DFT results

DFT-PBEsol predicts that the (110) surface of Si (Ia-3) (7.0 Å film, hydrogen-capped) has an electron affinity χ of 3.7 eV.
DFT-PBEsol gives a (100)-oriented Mg3PdIn surface (No. 12) (10.2 Å slab) a calculated band-gap energy of 0.0 eV.
DFT-HSE06 predicts that the (110) surface of CoPt3Cu2 (Pmm2) (8.7 Å film) has a DOS near E_F (about ±0.2 eV) of 0.328 states/eV per atom, a spin polarisation near the Fermi level of -21.72 % and a maximum local spin moment of 2.501 μ_B.
DFT (LDA) gives ScSbSeTe2 (No. 12) an electron effective mass m* of 0.66 m₀.
DFT-HSE06 predicts that the (11-20) surface of Ge3Si2C (P3m1) (9.2 Å film) (remark: doubtful: it includes the strain energy of another functional's geometry) has a surface formation energy of 0.5 J/m².
DFT-r2SCAN gives a neutral scandium vacancy in Sc2GeN (No. 166) (periodic cell with 28 atoms) a DOS near E_F (about ±0.4 eV) of 0.305 states/eV per atom.
r²SCAN+SOC predicts that a neutral Ag vacancy (next to 3 Ag, 1 S and 2 Te) in Ag2TeS (Pc) (32-atom cell) has a calculated largest eigenvalue gap in the neighborhood of the Fermi level of 0.480 eV and a calculated E_gap (HOMO-LUMO) of 0.000 eV.
DFT-HSE06 gives a vanadium substitutional on niobium in Cu3Nb2O8 (No. 2) (substitution level 1/4) (remark: not the ground state; doubtful: it includes the strain energy of another functional's geometry) a substitution energy E_sub of 1.7 eV.
MS-PBEl predicts that neutral sulfur on the selenium site (site 8 of 9) in Ti2Sn3SSe9 (No. 1) (30-atom cell, μ_i = μ_i(pure element)) (remark: doubtful: it includes the strain energy of another functional's geometry) has a defect formation energy of -0.2 eV.
DFT-HSE06 predicts that a lutetium substitutional on gold in A15 V3Au (No. 223) (substitution level 1/8) has a DOS near E_F (about ±0.4 eV) of 0.755 states/eV per atom.
MACE-MPA-0 (machine-learned potential) predicts that Zn2Hg2TeSe3 (No. 8) has a V/N of 29 A^3/atom.
vdW-DF2 gives RuCo2Ni3Al6 (No. 25) a DOS near E_F (about ±0.4 eV) of 0.417 states/eV per atom, a spin polarisation near the Fermi level of 3.10 % and a maximum local spin moment of 0.509 μ_B.
DFT-HSE06 gives MoPd3Se8 (No. 148) (remark: doubtful: a missing or small moment may come from starting with too little spin, or none) a V/N of 20 A^3/atom.
SevenNet-0 (machine-learned potential) predicts that Cs4Rb4Te3Se (No. 107) has a polycrystalline shear wave velocity of 1.137 km s⁻¹ and a Θ_D (elastic) of 100.0 K.
GFN1-xTB (tight binding) predicts that a zinc substitutional on copper (site 2 of 2) in Cu2I3 (No. 9) (substitution level 1/12) has a DOS near E_F (about ±0.4 eV) of 1.558 states/eV per atom.
PET-OMat-S+D3(BJ) (machine-learned potential) gives Ga4AlAsSb4 (Cm) a min. optical phonon freq. at Γ (imag. as negative) of 47.79 1/cm.
DFT-PBEsol predicts that PbCdSn2S4 (No. 12) has a V/N of 23 A^3/atom.
r²SCAN+SOC predicts that CdZn4SSe4 (No. 119) (remark: doubtful: it includes the strain energy of another functional's geometry) has a formation energy per atom of -0.8 eV atom⁻¹.
v2-sregTM gives a slab model of the (110) surface of VPt8 (t ≈ 12 Å, outermost Pt atoms replaced with Au) a work function φ of 5.1 eV.
r²SCAN+rVV10 gives a neutral molybdenum vacancy (site 1 of 2) in Mo2VSnS8 (No. 156) (periodic cell with 36 atoms) a DOS near E_F (about ±0.4 eV) of 0.172 states/eV per atom, a spin polarisation near the Fermi level of -6.18 %, a net magnetic moment of the simulation cell (spin only) of 3.051 μ_B and a maximum local spin moment of 1.068 μ_B.
HISS predicts that ZrGa2Al (No. 119) has a DOS near E_F (about ±0.2 eV) of 0.227 states/eV per atom and a mean carrier speed at the Fermi energy of 9.045 10⁵ m/s.
DFT-HSE06 predicts that MgZrAu6 (No. 12) has a DOS near E_F (about ±0.4 eV) of 0.289 states/eV per atom.
DFT-r2SCAN gives a tellurium substitutional on arsenic (site 1 of 2) in Ga2Al2PAs3 (No. 42) (substitution level 1/12) a length of lattice vector a of 8.005 angstrom, a lattice parameter b of 8.059 angstrom, a c of 11.21 angstrom, an avg. dopant–NN distance (4 neighbors) of 2.699 angstrom and a ΔV/V (per-atom volumes) of 1.850 %.
PET-MAD-S 1.6 (machine-learned potential) predicts that a neutral niobium vacancy (site 2 of 2) in HfTa3Nb2N6 (No. 156) (48-atom cell, μ_i = μ_i(pure element)) has a defect formation energy of 1.6 eV.
MS-PBEl gives a neutral Cu vacancy (next to 12 Cu) in Cu7Al (Fm-3m) (32-atom cell, Al-rich) (remark: doubtful: it includes the strain energy of another functional's geometry) a defect formation energy of 1.0 eV.
r²SCANh predicts that BiSb11Te12 (No. 12) (dopants on mutually distant sites) (remark: doubtful) has a calculated E_gap (HOMO-LUMO) of 0.137 eV.
DFT-HSE06 gives the neutral carbon interstitial in Ca2La2Ru (No. 123) (periodic cell with 30 atoms) a DOS near E_F (about ±0.4 eV) of 0.688 states/eV per atom.
DFT-r2SCAN gives a (110)-oriented AgAl3 surface (No. 129) (8.1 Å slab) a work function φ of 4.5 eV.
DFT-HSE06 predicts that SnC7 (No. 215) has a calculated band-gap energy of 2.4 eV.
r²SCAN+rVV10 predicts that Sr4IrO6 (No. 167) has a maximum local spin moment of 0.516 μ_B.
r²SCAN-L predicts that a bromine substitutional on fluorine (next to 1 Ga) in MgAg2GaF7 (No. 74) (substitution level 1/28) has a calculated largest eigenvalue gap in the neighborhood of the Fermi level of 1.855 eV and a calculated E_gap (HOMO-LUMO) of 1.855 eV.
DFT-PBEsol predicts that Fr2NaLi3P2 (No. 6) has an electron effective mass m* of 0.15 m₀.